Computed values

formula, symmetry, case, functional, remark, average nearest-neighbor distance [angstrom], extent of the slab's atomic coordinates along the surface normal [angstrom], closest atom–atom distance [angstrom]
CoPdGe₂Si₂(112̄0), #160, 7.9 Å film, r2SCAN meta-GGA, -, 2.370, 6.389, 2.277
LaYSeS(112̄0), #160, 16.1 Å film, r2SCAN meta-GGA, -, 2.788, 14.55, 2.606
Fe5Al4Si, P4/mmm, "(101) surface, 8.3 Å film", DFT (PBEsol), doubtful, 2.407, 7.867, 2.325
ScHfTi₂Sb₂(100), #107, 9.9 Å film, r2SCAN meta-GGA, -, 2.828, 8.264, 2.737